formula, case, theory, remark, result
V_O–NH complex near the a-SiO2/a-InGaZnO4 interface (model 2), 2.3 Å into the amorphous InGaZnO4 from interface 1, HISS, one site in one model; the defect moves or rebonds away from this site; an unsure charge correction; a lower structure may be missing; the passivant doesn't stay bonded at the defect; includes a wider rearrangement of the stack; not checked against measurements, binding energy (positive if bound) relative to a free NH radical (charge +2 before and after) 1.41 eV; binding energy (positive if bound) relative to a free NH radical (Fermi level at the VBM of amorphous InGaZnO4) 4.85 eV; binding energy (positive if bound) relative to a free NH radical (Fermi level at mid-gap of amorphous InGaZnO4) 1.76 eV
V_O + NH complex near the a-HfO2/a-In2O3 interface, 0.0 Å into the amorphous HfO2 from interface 1, HISS, one site in one model; a lower structure may be missing; the passivant doesn't stay bonded at the defect; includes a wider rearrangement of the stack; its depth differs with its charge; not checked against measurements, binding energy (positive if bound) relative to a free NH radical (Fermi level at the VBM of amorphous In2O3) 6.10 eV; binding energy (positive if bound) relative to a free NH radical (Fermi level at mid-gap of amorphous In2O3) 3.14 eV
V_O + NH complex near the a-Al2O3/a-InGa3Zn2O8 interface, 0.7 Å into the amorphous Al2O3 from interface 1, HISS, one site in one model; includes a wider rearrangement of the stack; not checked against measurements, binding energy (positive if bound) relative to a free NH radical (charge +1 before and after) 4.30 eV; binding energy (positive if bound) relative to a free NH radical (charge 0 before and after) 7.48 eV
V_O + NH complex near the a-Al2O3/a-InGaZnO4 interface, 2.4 Å into the amorphous InGaZnO4 from interface 1, HSE06, one site in one model; not checked against measurements, binding energy (positive if bound) relative to a free NH radical (charge +1 before and after) 3.57 eV; binding energy (positive if bound) relative to a free NH radical (charge 0 before and after) 5.01 eV